Crystal & Case & Method & Remark & Result \\
\hline
Y3Al5O12 garnet & Sr replacing Y & r2SCAN meta-GGA & this charge state isn't settled & dNN(Sr–O) at q = +3 2.38 Å; magnitude of the Sr displacement from its lattice site for defect charge +3 0.09 Å \\
ferroelectric LiTaO3 & Sr replacing Ta & r2SCAN meta-GGA & this charge state isn't settled & dNN(Sr–O) at q = +3 2.31 Å; magnitude of the Sr displacement from its lattice site for defect charge +3 0.49 Å; dNN(Sr–O) at q = +1 2.30 Å; magnitude of the Sr displacement from its lattice site for defect charge +1 0.34 Å; dNN(Sr–O) at q = -2 2.26 Å; magnitude of the Sr displacement from its lattice site for defect charge -2 0.22 Å \\